DFT results

Calculations on monoclinic ordered Sc4Pt2CuZn0.5Cd0.5 (space group No. 10) with HISS+SOC (remark: doubtful: it includes the strain energy of another functional's geometry) yield an energy relative to the composition-weighted average of Sc4Pt2CuZn and Sc4Pt2CuCd in their R-3m forms of 0.829 meV/atom.